[G0W0 from r2SCAN (with r2SCAN's spin-orbit coupling added)] tetragonal Ge1 O8 Zr3 in I-42m, no. 121: minimum vertical band gap from one-shot GW with spin-orbit coupling = 6.34 eV, calculated direct QP gap minus fundamental QP gap (G_0W_0, SOC included) = 0.19 eV
[G0W0 from r2SCAN (with r2SCAN's spin-orbit coupling added)] Bi5ScO9 in Cm: minimum vertical band gap from one-shot GW with spin-orbit coupling = 2.45 eV, calculated direct QP gap minus fundamental QP gap (G_0W_0, SOC included) = 0.03 eV
[G0W0 from r2SCAN (with r2SCAN's spin-orbit coupling added)] trigonal Bi2 O6 Sr1 in P-31m, no. 162: minimum vertical band gap from one-shot GW with spin-orbit coupling = 3.33 eV, calculated direct QP gap minus fundamental QP gap (G_0W_0, SOC included) = 0.21 eV
[G0W0 from r2SCAN (with r2SCAN's spin-orbit coupling added)] trigonal Br1 Sb1 Te1 in P3m1, no. 156: minimum vertical band gap from one-shot GW with spin-orbit coupling = 1.22 eV, calculated direct QP gap minus fundamental QP gap (G_0W_0, SOC included) = 0.02 eV
[G0W0 from r2SCAN] tetragonal B1 Li1 O4 Si1 in I-4, no. 82: minimum vertical band gap from one-shot GW with spin-orbit coupling = 10.86 eV, calculated direct QP gap minus fundamental QP gap (G_0W_0, SOC included) = 0.54 eV
[G0W0 from r2SCAN (with r2SCAN's spin-orbit coupling added)] monoclinic Al2 S2 Se2 Zn1 in C2, no. 5: minimum vertical band gap from one-shot GW with spin-orbit coupling = 4.27 eV, calculated direct QP gap minus fundamental QP gap (G_0W_0, SOC included) = 0.05 eV
[G0W0 from r2SCAN (with r2SCAN's spin-orbit coupling added)] orthorhombic Rb1 Sc1 Te3 Zn1 in Cmcm, no. 63: minimum vertical band gap from one-shot GW with spin-orbit coupling = 2.05 eV, calculated direct QP gap minus fundamental QP gap (G_0W_0, SOC included) = 0.00 eV
[G0W0 from r2SCAN] C4H2ON3ClF6 in P-1: minimum vertical band gap from one-shot GW with spin-orbit coupling = 6.49 eV, calculated direct QP gap minus fundamental QP gap (G_0W_0, SOC included) = 0.00 eV
[G0W0 from r2SCAN] monoclinic KBC2NH9 in P2_1/c, no. 14: minimum vertical band gap from one-shot GW with spin-orbit coupling = 6.91 eV, calculated direct QP gap minus fundamental QP gap (G_0W_0, SOC included) = 0.10 eV
[G0W0 from r2SCAN (with r2SCAN's spin-orbit coupling added)] MgGa2SiN4 in I-42m: minimum vertical band gap from one-shot GW with spin-orbit coupling = 4.82 eV, calculated direct QP gap minus fundamental QP gap (G_0W_0, SOC included) = 0.19 eV
[G0W0 from r2SCAN (with r2SCAN's spin-orbit coupling added)] monoclinic Ba2 O6 Sr1 W1 in C2/m, no. 12: minimum vertical band gap from one-shot GW with spin-orbit coupling = 4.90 eV, calculated direct QP gap minus fundamental QP gap (G_0W_0, SOC included) = 0.13 eV
[G0W0 from r2SCAN (with r2SCAN's spin-orbit coupling added)] trigonal Cd3 S1 Te2 in P3m1, no. 156: minimum vertical band gap from one-shot GW with spin-orbit coupling = 0.96 eV, calculated direct QP gap minus fundamental QP gap (G_0W_0, SOC included) = 0.00 eV
[G0W0 from r2SCAN (with r2SCAN's spin-orbit coupling added)] chalcopyrite zinc tin phosphide: minimum vertical band gap from one-shot GW with spin-orbit coupling = 1.64 eV, calculated direct QP gap minus fundamental QP gap (G_0W_0, SOC included) = 0.00 eV
[G0W0 from r2SCAN] cubic aluminum nitride in F-43m, no. 216: minimum vertical band gap from one-shot GW with spin-orbit coupling = 6.32 eV, calculated direct QP gap minus fundamental QP gap (G_0W_0, SOC included) = 0.97 eV
[G0W0 from r2SCAN (with r2SCAN's spin-orbit coupling added)] GaPO4 in C2221: minimum vertical band gap from one-shot GW with spin-orbit coupling = 8.38 eV, calculated direct QP gap minus fundamental QP gap (G_0W_0, SOC included) = 0.00 eV
[G0W0 from r2SCAN (with r2SCAN's spin-orbit coupling added)] SiSeS in P21/c: minimum vertical band gap from one-shot GW with spin-orbit coupling = 4.28 eV, calculated direct QP gap minus fundamental QP gap (G_0W_0, SOC included) = 0.09 eV